r²SCAN+D3(BJ) gives orthorhombic AlCa$_{2}$NO$_{2}$ [No. 36] (remark: doubtful) a hole mass (harmonic mean over directions) of 4.444 m_e.
PBEsol gives orthorhombic CdSr$_{2}$Se$_{3}$ [No. 71] a hole mass (harmonic mean over directions) of 0.541 m_e, a shear modulus (Hill average) of 23.32 GPa, a Young's modulus (Hill average) of 60.60 GPa, a Poisson's ratio (Hill average) of 0.300 and a longitudinal speed of sound in a polycrystal of 3.913 km/s.
SCAN+rVV10 predicts that orthorhombic Ga$_{2}$Al$_{3}$P$_{3}$Se$_{3}$ [No. 25] has a hole mass (harmonic mean over directions) of 0.782 m_e and an energy of mixing from Ga5P3Se3 and Al5P3Se3 in the Pmm2 structure of -7.759 meV/atom.
r2SCAN gives monoclinic WBa$_{3}$O$_{6}$ [No. 12] a hole mass (harmonic mean over directions) of 1.879 m_e.